Computed values

Formula; System; Functional; Remark; Intensity-weighted centroid of the harmonic frequencies [cm^-1]
α-cristobalite SiO2(101) with 4.9 single silanols per nm²; band of the antisymmetric deformation of CH3 bonded to Si (6 modes per cell) at the reacting site before the step O-SiMe3* + MgCp2 → O-Mg(C5H5)* + Si(C5H5)Me3 (earlier: SiMe3(NMe2) binds at O-H and loses NMe2 as HNMe2), 1.6 nm² cell; rev-vdW-DF2; such values missed their lab check in r2SCAN+rVV10; 1414